DFT results

Mo₆PbS₈ Chevrel phase, -1.2% biaxial strain in the (0001) plane; PBEsol; relative change in the (0001) interplanar spacing 0.657 %
ordered Cd₀.₅Zn₀.₅S in P3m1, +2.4% biaxial strain in the (0001) plane; PBE; relative change in the (0001) interplanar spacing -1.627 %
WMoTe4 in P-3m1, -1.6% biaxial strain in the (0001) plane; rev-vdW-DF2; relative change in the (0001) interplanar spacing 0.822 %
TiSn₂S₃Se₃ in P3m1, -2.25% biaxial strain in the (0001) plane; PBE+D3(BJ); relative change in the (0001) interplanar spacing 1.640 %